Within SevenNet-l3i5 (machine-learned potential), ScBi2GaO6 [R3] is found to have a C44 of 44.27 GPa, a Poisson's ratio (Hill) of 0.296, a longitudinal wave speed c_L in a polycrystal of 4.579 km s⁻¹, a polycrystalline transverse sound velocity of 2.462 km s⁻¹ and a Debye temperature from elastic constants of 346.4 K.
InBN2 [P3m1] was studied in MACE-MPA-0 (machine-learned potential), where its atomic volume equals 10.6 Å³/atom.